Formula  Symmetry  Functional  Result
CGaTi2 MAX phase  -  r2SCAN meta-GGA  ρ 5.41 g/cm^3; formation energy with respect to competing phases -18 meV atom⁻¹; crystal binding energy relative to isolated atoms 5.81 eV atom⁻¹; N(EF) 0.31 per eV per atom
C3O4Ti6  R-3m, #166  r²SCAN+rVV10  ρ 4.79 g/cm^3; formation energy with respect to competing phases 106 meV atom⁻¹; crystal binding energy relative to isolated atoms 7.02 eV atom⁻¹; N(EF) 0.42 per eV per atom
INO6Zn  P3, #143  r²SCAN+rVV10  ρ 4.39 g/cm^3; formation energy with respect to competing phases 34 meV atom⁻¹; crystal binding energy relative to isolated atoms 3.41 eV atom⁻¹
ordered TiZnGa0.5Al1.5  Cmmm, #65  r2SCAN meta-GGA  ρ 5.23 g/cm^3; formation energy with respect to competing phases -1 meV atom⁻¹; crystal binding energy relative to isolated atoms 3.67 eV atom⁻¹; N(EF) 0.28 per eV per atom
FrBaP  R-3m  r²SCAN+rVV10  ρ 4.96 g/cm^3
Zn4GaAl  P63/mmc  DFT (PBEsol)  ρ 6.54 g/cm^3; N(EF) 0.35 per eV per atom
Cs2I4Se  I4/mmm, #139  r²SCAN+rVV10  ρ 4.40 g/cm^3; formation energy with respect to competing phases 103 meV atom⁻¹; crystal binding energy relative to isolated atoms 2.40 eV atom⁻¹; N(EF) 0.18 per eV per atom
OsSiTh  P4/nmm, #129  r2SCAN meta-GGA  ρ 11.98 g/cm^3; crystal binding energy relative to isolated atoms 6.98 eV atom⁻¹; N(EF) 0.384 per eV per atom